r²SCAN+rVV10 run on InCu (No. 194) finished: ΔEf = 0.0 eV/atom
r²SCAN+rVV10 run on PtSnSe (Pca21) finished: average volume per atom = 21 Å^3/atom
DFT (r2SCAN) run on W2NaSbO8 (No. 1) finished: ΔEf = -2.1 eV/atom
DFT (r2SCAN) run on BeMn4B3 (No. 44) finished: ρ_calc = 6.18 g cm⁻³, energy above the convex hull of competing phases = 64 meV/atom, cohesive energy of the solid = 4.74 eV/atom, total density of states (TDOS) at EF = 0.38 per eV per atom
hybrid DFT (HSE06) run on ScSb3O6 (No. 4) finished: computed minimum direct band gap = 3.44 eV
DFT (r2SCAN) run on BeGe3O7 (Cmcm) finished: average volume per atom = 10 Å^3/atom
Boltzmann equation in r²SCAN run on ScSbO4 (No. 119), temperature: 300 finished: directionally averaged lattice thermal conductivity κL at room temperature from the r2SCAN phonon BTE = 23.00 W/m·K, worst-direction phonon thermal conductivity kph at room temperature (Boltzmann transport, r2SCAN) = 15.02 W/m·K, ratio of κL in the most conductive direction to that in the least conductive at room temperature (Boltzmann transport, r²SCAN) = 1.80, r2SCAN Boltzmann-equation mean phonon linewidth relative to frequency at room temperature = 1.03 %, off-diagonal fraction κOD/κL at room temperature (BTE, r2SCAN) = 0.75 %
r²SCAN+rVV10 run on Cd3ZnSe4 (P-43m) finished: shear modulus = 17 GPa, Young's modulus = 47 GPa
r²SCAN+rVV10 run on Nb6SnTe (Pm-3) finished: ΔEf = -0.3 eV/atom
PBEsol, with HSE06's band energies run on zinc-blende SiC finished: acoustic phonon contribution to electron resistivity (to the nearest 5%) = 50 %, τm (electrons) = 400 fs, electron mobility μe along the most favorable axis, from full electron–phonon matrix elements = 2400 cm2/V·s, magnitude of the Seebeck coefficient at an electron concentration of 10¹⁸ cm⁻³ in that model = 390 μV/K, HSE06 electron DOS effective mass = 0.66 m_e, magnitude of the Seebeck coefficient at a hole concentration of 10¹⁸ cm⁻³ in that model = 600 μV/K
DFT (r2SCAN) run on ZrMgN2(10-14) slab (No. 166) finished: surface energy γ = 1.3 J/m^2
Eliashberg theory (on r²SCAN's linear response, with PBEsol's spin-orbit correction) run on InNb5TaSb (No. 25), spin-orbit: if heavy finished: coherence length ξ of the defect-free superconductor = 9 nm, relative width of the superconducting gap distribution on the Fermi surface in r2SCAN, with any spin-orbit coupling correction = 41 %, λ × mean-squared phonon energy from r2SCAN (SOC correction included, if any) = 345 meV²
DFT (r2SCAN) run on Pd7Se2 (No. 14) finished: shear modulus = 33 GPa, Young's modulus = 92 GPa
DFT (r2SCAN) run on W4Ta5B2(110) slab (No. 59) finished: surface energy γ = 3.2 J/m^2
DFT (r2SCAN) run on Ba3SiO5 (No. 140) finished: ρ_calc = 5.75 g cm⁻³, energy above the convex hull of competing phases = -5 meV/atom, cohesive energy of the solid = 5.92 eV/atom
r²SCAN+rVV10 run on KBaBiCdO6 (F-43m) finished: shear modulus = 41 GPa, Young's modulus = 104 GPa
r²SCAN+rVV10 run on SnGeSb2Te2 (P3m1) finished: ρ_calc = 6.31 g cm⁻³, energy above the convex hull of competing phases = 37 meV/atom, cohesive energy of the solid = 3.12 eV/atom
DFT (r2SCAN) run on GeSi3 (I-42d) finished: Debye sound velocity = 5.05 km s⁻¹, longitudinal sound velocity along the fastest direction = 7.90 km s⁻¹, min. single-crystal sound speed (all directions) = 4.02 km s⁻¹, characteristic acoustic impedance of the polycrystalline material = 23.7 MRayl, Cahill minimum thermal conductivity κ_min at room temperature = 1.03 W/m·K
DFT (r2SCAN) run on RhAlO3(0001) slab (No. 160) (remark: may be polar) finished: surface energy γ = 2.0 J/m^2
DFT (r2SCAN) run on AlAsO4 (Cmmm), temperature: 300 finished: lattice thermal conductivity along [001] at room temperature obtained by solving the BTE with r2SCAN force constants = 68.13 W/m·K
DFT (r2SCAN) run on Ga2Co4FeV (No. 141) finished: ρ_calc = 8.66 g cm⁻³, energy above the convex hull of competing phases = 11 meV/atom, cohesive energy of the solid = 4.50 eV/atom, total density of states (TDOS) at EF = 0.30 per eV per atom
DFT (r2SCAN) run on Ru4ScSi3 (No. 166), spin-orbit: if heavy finished: line resistivity at 8 nm linewidth and 300 K (square cross-section, r2SCAN with any spin-orbit coupling correction) = 36.3 μΩ-cm
hybrid DFT (HSE06) run on Ca2As2O7 (No. 74) finished: computed minimum direct band gap = 3.45 eV, ρ_calc = 4.78 g cm⁻³, energy above the convex hull of competing phases = 142 meV/atom
DFT (r2SCAN) run on ZrScN2 (No. 166) finished: phonon-limited resistivity at room temperature along the most conductive direction (r2SCAN) = 12.97 μΩ-cm, ρ_max/ρ_min over crystal directions in r2SCAN = 1.08, phonon-limited resistivity at 77 K from the Ziman formula (r2SCAN) = 0.72 μΩ-cm, phonon-limited temperature coefficient of resistivity α (r2SCAN, 300 K) = 0.476 % per K, electron transport lifetime τtr at room temperature (Drude model, r2SCAN) = 8.6 fs, ħω_p (r²SCAN) = 6.55 eV